First-principles data

Task: estimate the DFT (r2SCAN) result for HoFe2Al (P63/mmc, #194) (remark: 4f moments left out).
Answer: largest local moment 2.46 Bohr magnetons, saturation magnetisation μ_0M_s 0.00 T, abs(P(EF)) 0.00 % and E(lowest non-FM order) − E(FM) -25 meV per magnetic atom